Simulation summary

## gas-phase DEA reaction e⁻ + IrS → Ir + S⁻
CCSD(T)//ωB97X-D3(BJ) results
remark: not checked against measurements; some of this molecule's thresholds have a large triples correction; includes a large, rough spin-orbit shift
0 K thermochemical threshold energy: 2.19 eV